When the ligand transfer F* + SiCl(CH3)3 → Cl* + SiF(CH3)3, which hands Cl to a top Zn atom (originally bonded to 4 F and 1 O) on F-terminated wurtzite ZnO(101̄0) with 11.9 F/nm² (in-plane supercell area: 1.34 nm2) is calculated with r2SCAN+rVV10 (remark: the surface is metastable, as it has a lower form), the Cl-Zn separation at the saddle point (bond formed in the reaction) is 2.35 Å, the Si-F separation at the saddle point (bond formed in the reaction) is 1.96 Å, the silicon-chlorine distance in the transition-state geometry, for the bond that breaks is 2.54 Å, the F–Zn distance at the saddle point, shorter of two bonds broken by the reaction is 2.06 Å, the F-Zn distance at the transition state, a bond that the reaction breaks, longer of two is 2.16 Å and the lower bound on ν‡, the imaginary frequency at the saddle point is 141 cm^-1.